Crystal, Space group, System, Functional, Electron affinity χ [eV]
SrReO3, C2/m, "(110) face, 15.6 Å thick layer", PBEsol, 2.8